Calculated properties

alpha-Ti in P63/mmc, neutral Ti vacancy, 36-atom cell, from the pure elements / MEAM (force field) / defect formation energy 1.5 eV; vs experiment: Ti (P63/mmc): vacancy formation energy = 1.27 eV
ordered Si0.5Ge0.25Sn0.25 in P-6m2, Va_Si[0] defect (next to 4 Si), relative to the pure elements, supercell of 32 atoms / MACE-MPA-0 (machine-learned potential) / defect formation energy 2.7 eV
InGaNAs in P3m1, Va_As[0] defect, relative to the pure elements, supercell of 36 atoms / DFT-PBEsol / defect formation energy 1.8 eV
Sn3PtSe8 in P-3m1, Sn_i[0] defect, relative to the pure elements, supercell of 36 atoms / PET-OMat-S (machine-learned potential) (remark: doubtful: it includes the strain energy of another functional's geometry) / defect formation energy 0.2 eV
SrCdZnAs2 in P3m1, As_Cd[0] defect, relative to the pure elements, supercell of 45 atoms / PBE+D3(BJ) (remark: doubtful: it includes the strain energy of another functional's geometry) / defect formation energy 1.6 eV
NiCuAl in P3m1, neutral N interstitial, 27-atom cell, from the pure elements / DFT-r2SCAN (remark: doubtful) / defect formation energy 0.5 eV
ordered Ge1.5Si1.5N4 in Pm, Va_Ge[0] defect (site 1 of 3), relative to the pure elements, supercell of 28 atoms / optB88-vdW (remark: doubtful: it includes the strain energy of another functional's geometry) / defect formation energy 8.6 eV
Pb3S2Se in I4/mmm, neutral Pb vacancy (next to 2 S and 4 Se), 30-atom cell, from the pure elements / SevenNet-0 (machine-learned potential) / defect formation energy 1.4 eV
ordered PtSe1.5Te0.5 in P-3m1, Se_i[0] defect, relative to the pure elements, supercell of 36 atoms / PET-OMAD-S (machine-learned potential) (remark: doubtful: it includes the strain energy of another functional's geometry) / defect formation energy 1.9 eV
GeSi5N8 in I-4, neutral Si-on-N antisite (next to 3 Si), 28-atom cell, from the pure elements / SevenNet-0 (machine-learned potential) / defect formation energy 6.7 eV
GeSi5C5Sn in P3m1, neutral Si vacancy (site 3 of 5), 36-atom cell, from the pure elements / DFT-PBE (remark: doubtful: it includes the strain energy of another functional's geometry) / defect formation energy 4.6 eV
Ga2Al3P3As2 in Cm, As_Ga[0] defect (next to 2 As and 2 P), relative to the pure elements, supercell of 30 atoms / DFT-PBEsol / defect formation energy 2.2 eV
W3MoSe7Te in Cm, neutral Mo-on-Se antisite (site 3 of 7), 24-atom cell, from the pure elements / PET-OMat-S (machine-learned potential) (remark: doubtful: it includes the strain energy of another functional's geometry) / defect formation energy 4.8 eV
lithium hexafluoroarsenate in R-3, F_i[0] defect, relative to the pure elements, supercell of 32 atoms / LAK (remark: doubtful: it includes the strain energy of another functional's geometry) / defect formation energy 1.0 eV
ordered Ge0.25Si0.75O2 in C2, Ge_Si[0] defect (site 2 of 2), relative to the pure elements, supercell of 24 atoms / DFT-PBEsol (remark: doubtful: it includes the strain energy of another functional's geometry) / defect formation energy 3.6 eV
K2TaNbO6 in P4/mmm, Va_K[0] defect, relative to the pure elements, supercell of 30 atoms / DFT-PBEsol (remark: doubtful: it includes the strain energy of another functional's geometry) / defect formation energy 4.6 eV
Ti2HfCN2 in Imm2, Va_N[0] defect (site 2 of 2), relative to the pure elements, supercell of 30 atoms / LAK (remark: doubtful: it includes the strain energy of another functional's geometry) / defect formation energy 3.0 eV
Nb2CAs MAX phase, Va_C[0] defect, relative to the pure elements, supercell of 32 atoms / DFT-PBEsol / defect formation energy 1.9 eV
FeCo2Pt in Pmmm, Fe_Pt[0] defect, relative to the pure elements, supercell of 32 atoms / r2SCAN+rVV10 (remark: doubtful: it includes the strain energy of another functional's geometry) / defect formation energy 0.2 eV
ordered Si0.5Ge2.5N4 in Pm, Va_Ge[0] defect (site 2 of 5), relative to the pure elements, supercell of 28 atoms / SevenNet-l3i5 (machine-learned potential) / defect formation energy 9.1 eV
ordered In0.5Al0.5Sb in P-4m2, Al_i[0] defect, relative to the pure elements, supercell of 32 atoms / DFT-PBEsol (remark: doubtful) / defect formation energy 1.7 eV
ordered Sn0.25Si0.75 in P-6m2, Va_Si[0] defect (next to 1 Si and 3 Sn), 32-atom supercell, Si-rich conditions / PET-OMat-S (machine-learned potential) / defect formation energy 1.2 eV
ordered RuGe0.5Si0.5 in P2_1, C_i[0] defect, relative to the pure elements, supercell of 32 atoms / SevenNet-l3i5+D3(BJ) (machine-learned potential) / defect formation energy 2.4 eV
Ta2WMoC4 in Amm2, neutral W-on-Ta antisite (site 1 of 2), 24-atom cell, from the pure elements / revPBE (remark: doubtful: it includes the strain energy of another functional's geometry) / defect formation energy 0.0 eV
HfZrGe2O8 in C2, Va_O[0] defect (site 2 of 2), relative to the pure elements, supercell of 24 atoms / MACE-MPA-0+D3(BJ) (machine-learned potential) / defect formation energy 4.3 eV
ordered Mg0.5Cd0.5F2 in P4/mmm, Cd_Mg[0] defect, relative to the pure elements, supercell of 24 atoms / DFT-PBE / defect formation energy 3.6 eV
ordered Mg0.5Zn0.5O in P3m1, Va_Zn[0] defect, relative to the pure elements, supercell of 36 atoms / AM05 (remark: doubtful: it includes the strain energy of another functional's geometry) / defect formation energy 6.1 eV
Al3GaSb3Bi in Pmm2, neutral Sb-on-Ga antisite, 32-atom cell, from the pure elements / DFT-PBEsol / defect formation energy 1.7 eV
YSc3In2N6 in Pmm2, Va_Sc[0] defect (site 1 of 3), relative to the pure elements, supercell of 24 atoms / PET-OMat-S (machine-learned potential) / defect formation energy 8.3 eV
TiZrCN in R3m, Va_Ti[0] defect, relative to the pure elements, supercell of 28 atoms / DFT-r2SCAN / defect formation energy 5.8 eV
NbSiC2 in P3m1, C_Si[0] defect, relative to the pure elements, supercell of 36 atoms / DFT-PBEsol / defect formation energy 4.0 eV
fluorite calcium fluoride, Va_F[0] defect, 24-atom supercell, Ca-rich conditions / PBE+D2 (remark: doubtful: it includes the strain energy of another functional's geometry) / defect formation energy 0.7 eV